Computed values

ZrN (P63/mmc) by DFT (r2SCAN) → net transport spin polarization along the majority-spin direction 0.00 %, smallest principal plasma frequency 1.84 eV, largest principal value of the plasma frequency tensor 3.09 eV, ρ × λ 49.2 10⁻¹⁶ Ω m², best-axis resistivity scaling figure of merit ρ0 × λ 32.1 10⁻¹⁶ Ω m², ρλ along the worst axis 67.2 10⁻¹⁶ Ω m²
orthorhombic Y2SnSb (Cmcm, #63) by r2SCAN+rVV10 → K0 67 GPa